First-principles data

Tl2Ac2NpS6 (#12) by r2SCAN+rVV10 => electron density of states mass 7.0 m_e, effective density of conduction states at 300 K 4.6e+20 per cm³, distance to the next conduction band of its spin 0.00 eV, hole mass 1.9 m_e, hole density of states mass 3.8 m_e, effective density of valence states at 300 K 1.9e+20 per cm³
RbCrP2SeS6 (#5) by r2SCAN+rVV10 => electron density of states mass 7.5 m_e, effective density of conduction states at 300 K 5.1e+20 per cm³, distance to the next conduction band of its spin 0.05 eV, hole mass 4.3 m_e, hole density of states mass 6.4 m_e, effective density of valence states at 300 K 4.1e+20 per cm³
BaV2MoO8 (#12) by r2SCAN+U => electron density of states mass 11 m_e, effective density of conduction states at 300 K 9.2e+20 per cm³, distance to the next conduction band of its spin 0.62 eV, hole mass 4.6 m_e, hole density of states mass 11 m_e, effective density of valence states at 300 K 8.8e+20 per cm³
Rb3Sr2UTe6 (#12) by r2SCAN+rVV10 => electron density of states mass 4.9 m_e, effective density of conduction states at 300 K 2.7e+20 per cm³, distance to the next conduction band of its spin 0.00 eV, hole mass 3.9 m_e, hole density of states mass 5.5 m_e, effective density of valence states at 300 K 3.2e+20 per cm³
Ga2GeSe (#122) by r2SCAN => electron density of states mass 0.057 m_e, effective density of conduction states at 300 K 3.4e+17 per cm³, distance to the next conduction band 0.90 eV, hole mass 0.52 m_e, hole density of states mass 2.2 m_e, effective density of valence states at 300 K 8.3e+19 per cm³
Na4Ce3NdS8 (#166) by r2SCAN => electron density of states mass 1.6 m_e, effective density of conduction states at 300 K 5e+19 per cm³, distance to the next conduction band of its spin 0.00 eV, distance to the conduction bottom of the other spin 0.04 eV, hole density of states mass 18 m_e, effective density of valence states at 300 K 2e+21 per cm³
Ga3O3(PO4) (R3m) by r2SCAN => electron density of states mass 0.36 m_e, effective density of conduction states at 300 K 5.4e+18 per cm³, distance to the next conduction band 4.04 eV, hole mass 3.5 m_e, hole density of states mass 8.9 m_e, effective density of valence states at 300 K 6.7e+20 per cm³
Rb2Sc2US6 (C2/m) by r2SCAN+rVV10 => electron density of states mass 15 m_e, effective density of conduction states at 300 K 1.4e+21 per cm³, distance to the next conduction band of its spin 0.21 eV, hole mass 24 m_e, hole density of states mass 13 m_e, effective density of valence states at 300 K 1.1e+21 per cm³
Li2Yb5O4(BO3)3 (#11) by r2SCAN => electron density of states mass 21 m_e, effective density of conduction states at 300 K 2.4e+21 per cm³, distance to the next conduction band of its spin 0.00 eV, distance to the conduction bottom of the other spin 0.04 eV, hole mass 19 m_e, hole density of states mass 7.9 m_e
BiMgO2F (#99) by r2SCAN => electron density of states mass 0.39 m_e, effective density of conduction states at 300 K 6.1e+18 per cm³, distance to the next conduction band 4.50 eV, hole mass 1.8 m_e, hole density of states mass 5.5 m_e, effective density of valence states at 300 K 3.2e+20 per cm³
Al2O3 (#14) by r2SCAN => electron density of states mass 0.39 m_e, effective density of conduction states at 300 K 6.1e+18 per cm³, distance to the next conduction band 1.16 eV, hole mass 3.4 m_e, hole density of states mass 8.2 m_e, effective density of valence states at 300 K 5.9e+20 per cm³
LaCrSbO6 (#9) by r2SCAN+U => electron density of states mass 12 m_e, effective density of conduction states at 300 K 1.1e+21 per cm³, distance to the next conduction band of its spin 0.00 eV, hole mass 8.3 m_e, hole density of states mass 6.3 m_e, effective density of valence states at 300 K 4e+20 per cm³